Simulation summary

When a (101)-oriented ordered Sn<sub>0.5</sub>Ge<sub>0.5</sub>Se<sub>2</sub> surface (P-42c) (d<sub>slab</sub> = 10.1 Å) is calculated with PBEsol, the electron affinity is 4.59 eV.
We ran r2SCAN+D3(BJ) on a nanosheet of ordered W<sub>0.4</sub>Mo<sub>0.6</sub>S<sub>2</sub> (Cm) (2 ML) (remark: doubtful) and found that its electron affinity is 4.30 eV.
We ran r2SCAN+rVV10 on a (11-20)-oriented Pb<sub>3</sub>Sn<sub>2</sub>Se<sub>4</sub>Te surface (R3m) (d<sub>slab</sub> = 6.5 Å) and found that its electron affinity is 3.95 eV.
We ran EV93 on a (101)-oriented Gd<sub>2</sub>O<sub>2</sub>Te surface (I4/mmm) (d<sub>slab</sub> = 11.2 Å) and found that its electron affinity is 1.43 eV.
We ran PBEsol on a (010)-oriented La<sub>4</sub>N<sub>2</sub>SSe<sub>2</sub> surface (C2/m) (d<sub>slab</sub> = 4.0 Å) and found that its electron affinity is 2.03 eV.
We ran HSE06 on a (001) film of MgRuO4 (about 8 Å thick ({101} on the underlying tetragonal axes), with Se for the outermost O) (remark: doubtful) and found that its electron affinity is 5.68 eV.
We ran HSE06 on a (001)-oriented YCuS<sub>2</sub> surface (P2<sub>1</sub>2<sub>1</sub>2<sub>1</sub>) (d<sub>slab</sub> = 18.5 Å) and found that its electron affinity is 4.11 eV.
We ran HISS on the (010) surface of InBiS2 (C2/m) (9.3 Å film) (remark: doubtful: this k-mesh is coarse for a metal) and found that its electron affinity is 4.62 eV.